| compound | symmetry | theory | remark | alloy formation enthalpy from the I4/mmm parent compounds Ta3Au2 and Ta3Ag2 [meV per atom] |
|---|---|---|---|---|
| Ta3AgAu | I4mm | DFT (LDA) | doubtful: it includes the strain energy of another functional's geometry | -7.448 |